Simulation summary

r²SCAN gives monoclinic Zn₆Ti₃Si₂Ge [No. 12] a cell volume per atom of 14.2 Å³ per atom.
HSE gives tetragonal Ga₂FeTe₄ [No. 111] (uniaxial strain ∥ [001]: -3.6%) (remark: not the ground state) a cell volume per atom of 30.6 Å³ per atom.
r²SCAN gives tetragonal PtNi₃Co₂Sc₆ [No. 107] (remark: doubtful) a cell volume per atom of 16.0 Å³ per atom.
r²SCAN gives tetragonal CuZrMg₂ [No. 139] a cell volume per atom of 19.1 Å³ per atom.